First-principles data

InB2P2As (space group I-4m2, tetragonal); DFT-PBEsol; density of states N(E) averaged over approximately EF ± 0.4 eV 0.071 states/eV per atom
NbN (space group P-3m1, trigonal), chlorine incorporated on the nitrogen sublattice, 1 in 18; DFT-PBEsol; density of states N(E) averaged over approximately EF ± 0.4 eV 0.334 states/eV per atom
Ni3S4 (space group Fd-3m), Ga substituting for Ni (6-fold site), 16.7% Ga; SCAN; density of states N(E) averaged over approximately EF ± 0.4 eV 0.526 states/eV per atom
ordered Ta0.75Nb0.25C (space group Pm-3m, cubic); DFT-PBE; density of states N(E) averaged over approximately EF ± 0.4 eV 0.333 states/eV per atom; highest phonon frequency at q = 0 for the cell used in the calculation 598.4 cm^-1; mixing energy relative to TaC and NbC in the Fm-3m structure -1.595 meV atom⁻¹
Cr3Si (space group Pm-3n), As substituting for Si, 12.5% As; DFT-PBEsol; density of states N(E) averaged over approximately EF ± 0.4 eV 0.694 states/eV per atom
GeP3 (space group R-3m, rhombohedral); DFT-PBEsol; density of states N(E) averaged over approximately EF ± 0.4 eV 0.214 states/eV per atom
MnTe (space group P63/mmc, hexagonal); DFT-PBEsol; density of states N(E) averaged over approximately EF ± 0.4 eV 1.181 states/eV per atom; spin polarization near the Fermi level -40.42 %; largest on-site spin moment 2.535 Bohr magnetons; vs experimental value: MnTe (NiAs type, P63/mmc): ordered moment 5 μB (for Mn)
CoP3 (space group Im-3, cubic), neutral cobalt vacancy, 32-atom cell; DFT-PBEsol; density of states N(E) averaged over approximately EF ± 0.4 eV 0.210 states/eV per atom
TiPtS4 (space group P-3m1, trigonal), gallium incorporated on the titanium sublattice, 1 in 4; r2SCAN+rVV10; density of states N(E) averaged over approximately EF ± 0.4 eV 0.153 states/eV per atom
orthorhombic PdS2; rVV10; density of states N(E) averaged over approximately EF ± 0.4 eV 0.163 states/eV per atom
TaNbW2 (space group P2/m), Zr substituting for Nb, 25% Zr; DFT-r2SCAN; density of states N(E) averaged over approximately EF ± 0.4 eV 0.784 states/eV per atom
Zr3Sn (space group Fm-3m, cubic), neutral zirconium antisite on the tin site, 32-atom cell; DFT-PBE; density of states N(E) averaged over approximately EF ± 0.4 eV 1.277 states/eV per atom
CoNi3Si8 (space group Cmmm, orthorhombic), germanium incorporated on the silicon sublattice (next to 2 Co, 2 Ni and 6 Si), 12.5% Ge; DFT-r2SCAN; density of states N(E) averaged over approximately EF ± 0.4 eV 0.187 states/eV per atom
SrPbGe2O6 (space group P4/mmm, tetragonal), neutral oxygen self-interstitial, 30-atom cell; DFT-PBEsol (remark: doubtful: the average over energy may be far from the value at the Fermi level itself, and can even change the other way); density of states N(E) averaged over approximately EF ± 0.4 eV 0.007 states/eV per atom
TaW3Se4Te4 (space group P3m1, trigonal), bromine incorporated on the tellurium sublattice (site 2 of 4), 1 in 12; optB88-vdW; density of states N(E) averaged over approximately EF ± 0.4 eV 0.389 states/eV per atom
TaMoSe4 (space group P-3m1, trigonal), chlorine incorporated on the selenium sublattice (site 2 of 4), 1 in 24; DFT-PBE; density of states N(E) averaged over approximately EF ± 0.4 eV 0.311 states/eV per atom